Calculated properties

rev-vdW-DF2 predicts that the band of the bend of OH bonded to Hf and Si (one mode per cell) at the reacting site before the step O-H* + O-Hf(OH)3* → (O)2Hf(OH)2* + H2O (earlier: HfCl4 binds at O-H and loses Cl as HCl, then H2O replaces the grafted group's Cl with OH, releasing HCl (three times)) on OH-terminated amorphous SiO₂ (4.1 OH nm⁻²) (1.5 nm² cell) (remark: such values missed their lab check in r2SCAN+rVV10; one small patch, and a learned potential made the glass) has a vibrational frequency in the harmonic approximation of 1163 cm⁻¹.